Crystal, Symmetry, Functional, Result
MoNiGe2, P4mm, DFT (r2SCAN), "resistivity times mean free path, ρλ (in the basal plane) 8.045 10⁻¹⁶ Ω m²; resistivity times mean free path, ρλ (along c) 34.24 10⁻¹⁶ Ω m²"
CaPtGaAl2, I4mm, DFT-PBEsol, "resistivity times mean free path, ρλ (in the basal plane) 11.61 10⁻¹⁶ Ω m²; resistivity times mean free path, ρλ (along c) 12.52 10⁻¹⁶ Ω m²; Poisson's ratio (Hill average) 0.314; longitudinal speed of sound in a polycrystal 4.638 km/s; transverse speed of sound in a polycrystal 2.418 km/s; elastic Debye temperature 302.2 K"